DFT results

Q: What does r²SCAN give for Ba6 Fe8 S15 (101) in I4/m (outermost layer Fe, subsurface 3 S)?
A: The WF is 4.77 eV.

Q: What does r²SCAN give for the (110) surface of Mo2FeB2 in P4/mbm (ending in Mo over 2 Fe)?
A: The WF is 4.52 eV.

Task: estimate the r²SCAN result for Ho1 Li3 Sb2 (01-11) in P-3m1 (outermost layer Li, subsurface Li and Sb).
Answer: WF 2.26 eV

Task: estimate the r²SCAN result for the (101) surface of Sc2Mg2Ag2AuZn in P-4m2 (ending in half a plane of Ag over 2 Mg).
Answer: WF 3.55 eV

Q: What does r²SCAN give for Al2 Ge2 Yb1 (10-10) in P-3m1 (outermost layer Yb, subsurface AlGe)?
A: The WF is 2.93 eV.

Task: estimate the r²SCAN result for Cd2 Cs5 Tl11 (001) in Amm2 (outermost layer Cs (out of CsTl2), subsurface Tl, 2 Tl and 2 Tl).
Answer: WF 1.44 eV

Task: estimate the r²SCAN result for Ca4 Ge4 In1 (001) in C2/c (outermost layer In, subsurface Ca).
Answer: WF 2.94 eV

Q: What does r²SCAN give for the (110) surface of HoCu4Ag in F-43m (ending in half a plane of Cu over HoCu2Ag)?
A: The WF is 4.16 eV.

Q: What does r²SCAN give for Mn1 Pd1 Sb4 (110) in P2/m (outermost layer 2 Sb, subsurface MnPd)?
A: The WF is 4.71 eV.

Q: What does r²SCAN give for Sb1 Sn1 Ta6 (110) in Pm-3 (outermost layer 2 Ta, subsurface 2 Ta and 2 Ta)?
A: The WF is 3.57 eV.

Q: What does r²SCAN give for Ir3 La1 (10-11) in R-3m (outermost layer La, subsurface Ir)?
A: The WF is 2.70 eV.

Q: What does r²SCAN give for Ta1 W7 (211) in Im-3m (outermost layer TaW3, subsurface 4 W)?
A: The WF is 4.20 eV.